## GaLi2Mn [F-43m]
r²SCAN results
volume: 14.9 Å³/atom

## Au2ISb [C2/m]
r2SCAN+rVV10 results
net moment: 0.00 μB/atom

## Au2CuSe4Ti [P2/m]
r2SCAN+rVV10 results
volume: 22.0 Å³/atom

## chalcopyrite CdSiAs2 [I-42d], (103) surface
r²SCAN results
surface energy: 0.76 J/m2